Simulation summary

Ta4NbMoC3 (P3m1), V_Ta^{0} (site 1 of 4), 36 atoms/cell by r²SCAN => mean outward relaxation of the nearest neighbours around the defect 0.061 angstrom, max. displacement of host atoms 0.089 angstrom
HCrO2 (Cc), V_O^{0} (site 2 of 2), 32 atoms/cell by r²SCAN => mean outward relaxation of the nearest neighbours around the defect 0.002 angstrom, max. displacement of host atoms 0.049 angstrom
ZrAgZnSn (Pmmm), V_Zr^{0}, 32 atoms/cell by r²SCAN => mean outward relaxation of the nearest neighbours around the defect -0.094 angstrom, max. displacement of host atoms 0.129 angstrom
Ti8C4N3O (R-3m), V_Ti^{0} (next to 3 C and 3 N), 32 atoms/cell by r²SCAN => mean outward relaxation of the nearest neighbours around the defect 0.074 angstrom, max. displacement of host atoms 0.097 angstrom
ordered Cd0.2Zn0.8Se0.2Te0.8 (Cm), V_Te^{0} (site 3 of 4), 30 atoms/cell by PBEsol => mean outward relaxation of the nearest neighbours around the defect -0.389 angstrom, max. displacement of host atoms 0.888 angstrom
CuInGa4O8 (F-43m), V_O^{0} (next to 1 Cu and 3 Ga), 28 atoms/cell by r²SCAN => mean outward relaxation of the nearest neighbours around the defect -0.236 angstrom, max. displacement of host atoms 0.774 angstrom
Fe4CoGe2 (R-3m), Co_Fe^{0} (next to 3 Co, 7 Fe and 4 Ge), 28 atoms/cell by r²SCAN => mean outward relaxation of the nearest neighbours around the defect -0.008 angstrom, max. displacement of host atoms 0.046 angstrom
Ag5Al7 (Pm), neutral Ag vacancy (site 3 of 4), 24-atom cell by r²SCAN => mean outward relaxation of the nearest neighbours around the defect -0.054 angstrom, max. displacement of host atoms 0.111 angstrom
BiInF6 (R-3), Bi_In^{0}, 32 atoms/cell by r²SCAN => mean outward relaxation of the nearest neighbours around the defect 0.147 angstrom, max. displacement of host atoms 0.241 angstrom
BaCa2Au2 (Cmc2_1), Ca_Ba^{0}, 30 atoms/cell by r²SCAN => mean outward relaxation of the nearest neighbours around the defect -0.046 angstrom, max. displacement of host atoms 0.477 angstrom
Hf2ZrS4Se2 (P-3m1), V_Se^{0}, 36 atoms/cell by r²SCAN+D3(BJ) => mean outward relaxation of the nearest neighbours around the defect 0.039 angstrom, max. displacement of host atoms 0.039 angstrom
MgIn2HfO6 (R3), V_O^{0} (site 1 of 2), 40 atoms/cell by r²SCAN => mean outward relaxation of the nearest neighbours around the defect -0.048 angstrom, max. displacement of host atoms 0.511 angstrom
CrIr2Zn (P4/mmm), Zn_Cr^{0}, 32 atoms/cell by r²SCAN => mean outward relaxation of the nearest neighbours around the defect 0.035 angstrom, max. displacement of host atoms 0.075 angstrom
Zr3PtN (Cmcm), neutral Zr vacancy (14-fold site), 30-atom cell by r²SCAN (remark: doubtful: a label or description may not fit the structure that was computed) => mean outward relaxation of the nearest neighbours around the defect 0.149 angstrom
Na5CuO2Te (P4/mmm), V_Na^{0} (14-fold site), 36 atoms/cell by r²SCAN => mean outward relaxation of the nearest neighbours around the defect 0.143 angstrom, max. displacement of host atoms 0.160 angstrom
ordered LiBa0.5Sr0.5Sb (P-3m1), Sr_Li^{0}, 24 atoms/cell by r²SCAN => mean outward relaxation of the nearest neighbours around the defect 0.152 angstrom, max. displacement of host atoms 0.531 angstrom
ScAlGe (P4/nmm), Al_Ge^{0}, 24 atoms/cell by r²SCAN => mean outward relaxation of the nearest neighbours around the defect 0.019 angstrom, max. displacement of host atoms 0.061 angstrom
Nb2Cr3Al (R-3m), Nb_Al^{0}, 24 atoms/cell by r²SCAN => mean outward relaxation of the nearest neighbours around the defect 0.027 angstrom, max. displacement of host atoms 0.032 angstrom
VRu2Zn (P4/mmm), Vac_Zn^{0}, 32 atoms/cell by r²SCAN => mean outward relaxation of the nearest neighbours around the defect -0.036 angstrom, max. displacement of host atoms 0.036 angstrom
TiRu4Al3 (I4/mmm), V_Al^{0} (site 1 of 2), 32 atoms/cell by r²SCAN => mean outward relaxation of the nearest neighbours around the defect -0.042 angstrom, max. displacement of host atoms 0.055 angstrom
TiSn2PtSe8 (P2/m), neutral Se vacancy (next to 2 Sn and 1 Ti), 24-atom cell by r²SCAN+rVV10 => mean outward relaxation of the nearest neighbours around the defect 0.076 angstrom, max. displacement of host atoms 0.347 angstrom
ordered MgS0.5Te0.5 (I-42d), V_Mg^{0}, 32 atoms/cell by HSE06 => mean outward relaxation of the nearest neighbours around the defect -0.173 angstrom, max. displacement of host atoms 0.749 angstrom
IrPt3 (Pm-3m), Ir_Pt^{0}, 32 atoms/cell by r²SCAN => mean outward relaxation of the nearest neighbours around the defect -0.021 angstrom, max. displacement of host atoms 0.029 angstrom
Ti4NbMo3C4 (R3m), Nb_Ti^{0} (site 2 of 2), 24 atoms/cell by r²SCAN => mean outward relaxation of the nearest neighbours around the defect -0.007 angstrom, max. displacement of host atoms 0.073 angstrom
ordered MgGa0.5Al1.5O4 (R3m), Al_Mg^{0} (4-fold site), 56 atoms/cell by r²SCAN => mean outward relaxation of the nearest neighbours around the defect -0.133 angstrom, max. displacement of host atoms 0.150 angstrom
Ra2ZrSnO6 (Fm-3m), neutral Zr vacancy, 40-atom cell by r²SCAN => mean outward relaxation of the nearest neighbours around the defect 0.119 angstrom, max. displacement of host atoms 0.141 angstrom
ordered Cd0.8Zn0.2Te (Cm), V_Te^{0} (site 1 of 5), 30 atoms/cell by r²SCAN => mean outward relaxation of the nearest neighbours around the defect -0.068 angstrom, max. displacement of host atoms 0.921 angstrom
LiBaOH (P4/nmm), V_Ba^{0}, 32 atoms/cell by r²SCAN => mean outward relaxation of the nearest neighbours around the defect 0.206 angstrom, max. displacement of host atoms 0.259 angstrom
La2IrAgZn (P-1), Zn_La^{0} (3-fold site), 30 atoms/cell by r²SCAN => mean outward relaxation of the nearest neighbours around the defect -0.085 angstrom, max. displacement of host atoms 0.425 angstrom
Cu3AsS4 (P-43m), As_S^{0}, 32 atoms/cell by r²SCAN => mean outward relaxation of the nearest neighbours around the defect 0.065 angstrom, max. displacement of host atoms 0.114 angstrom
In6GaP7 (P1), V_In^{0} (site 2 of 3), 28 atoms/cell by r²SCAN => mean outward relaxation of the nearest neighbours around the defect -0.061 angstrom, max. displacement of host atoms 0.263 angstrom
Sr2Pt3AgAl4 (P-4m2), V_Sr^{0}, 30 atoms/cell by r²SCAN => mean outward relaxation of the nearest neighbours around the defect -0.047 angstrom, max. displacement of host atoms 0.121 angstrom